Calculated properties

When IrTe₂ (space group C2/m, #12) is calculated with r2SCAN+rVV10 (remark: doubtful: it includes the strain energy of another functional's geometry), the ΔE relative to the pyrite structure is -78.74 meV/atom. We ran PBE+D3(BJ) on ZnSe2 (space group P63/mmc) and found that its ΔE relative to the pyrite structure is 302.1 meV/atom.